3C-silicon carbide (F-43m), under uniaxial strain of -0.75% in the [110] direction by WC → mean electron effective mass 0.29 m_e; vs measured: unstrained SiC (zincblende, F-43m): electron mass 0.31 m_e
LaLuTaNbO8 (P2), (010)-plane biaxial strain: +2%, cell clamped out of plane by DFT-PBEsol (remark: doubtful) → mean electron effective mass 2.66 m_e
hafnium silicate (F-43m) by DFT-PBEsol → mean electron effective mass 0.65 m_e
CuSbOSe (R3m) by DFT-PBEsol (remark: doubtful) → mean electron effective mass 0.52 m_e
Ta3VO10 (Pm), at 20 GPa by optB88-vdW+U (remark: doubtful) → mean electron effective mass 1.54 m_e
defect chalcopyrite mercury gallium selenide by DFT-PBE → mean electron effective mass 0.11 m_e
indium monosulfide, 2D form by PW91 → mean electron effective mass 0.43 m_e
InAl3P4 (P3m1), biaxial ε_∥ = +3%, (11-20) plane by rSCAN → mean electron effective mass 0.41 m_e
lead scandium tantalate (Pmm2) by DFT-PBE → mean electron effective mass 0.35 m_e
tetragonal zirconium oxysulfide, biaxial ε_∥ = -1.5%, (001) plane by DFT-PBE → mean electron effective mass 0.42 m_e
ZnScGaO4 (R3m) by BLYP → mean electron effective mass 0.36 m_e
LaBaAlTiO6 (F-43m) by DFT-r2SCAN (remark: doubtful) → mean electron effective mass 1.69 m_e
W3MoO8 (P-6m2) by rVV10 (remark: doubtful: the gap is so narrow that the bands may be inverted) → mean electron effective mass 0.68 m_e
GaAlN2 (P3m1) by GLLB-SC → mean electron effective mass 0.27 m_e
Ga3AlP4 (P3m1), +2% uniaxial strain along [0001], other dimensions held by DFT (LDA) → mean electron effective mass 0.28 m_e
ZrSi4C5 (I-4) by GFN1-xTB (tight binding) (remark: doubtful) → mean electron effective mass 3.67 m_e
MgZnTe2 (P-4m2) by DFT-PBE → mean electron effective mass 0.13 m_e
BaSr2Ti2SnO9 (P3m1), (11-20)-plane biaxial strain: +3%, cell clamped out of plane by rSCAN → mean electron effective mass 1.64 m_e
lithium zinc nitride (P-43m) by DFT (LDA) → mean electron effective mass 0.19 m_e
ScB4N5 (R3m) by DFT-PBEsol → mean electron effective mass 2.70 m_e
Ti4Pt3NiGe4 (R3m), biaxial ε_∥ = +3%, (0001) plane by DFT-PBEsol (remark: doubtful: the k-points may have missed a band edge, or a crossing of bands) → mean electron effective mass 3.36 m_e
Cd8SSe7 (Pm), +6.75% [100]/[001] shear strain by DFT-PBEsol → mean electron effective mass 0.06 m_e
Sn3SiO8 (R-3), uniaxial strain ∥ [11-20]: +3%, transverse dimensions constant by mBJ → mean electron effective mass 0.24 m_e
MgGeSb2 (Pna21) by DFT-PBE → mean electron effective mass 0.05 m_e
KTlCl2 (P-3m1), on the lattice of KTlBr2 by DFT-r2SCAN → mean electron effective mass 0.50 m_e
zinc-blende aluminum phosphide, biaxial ε_∥ = +0.8%, (111) plane by DFT-PBEsol → mean electron effective mass 0.33 m_e
W3MoSe8 (Imm2) by rVV10 (remark: doubtful) → mean electron effective mass 0.56 m_e
manganese(II,III) oxide (Fdd2), under uniaxial strain of -2.4% in the [001] direction by DFT-PBEsol → mean electron effective mass 1.39 m_e
CdZnTe2 (R3m) by GLLB-SC → mean electron effective mass 0.08 m_e
BeLa2Sb2S (P-6m2) by r2SCAN+rVV10 → mean electron effective mass 0.54 m_e
Cd5ZnTe6 (P3m1), +1.5% biaxial strain in the (11-20) plane by DFT (LDA) → mean electron effective mass 0.06 m_e
MnTiO3 (R3c), +1.5% biaxial strain in the (0001) plane by DFT-PBE (remark: doubtful) → mean electron effective mass 2.46 m_e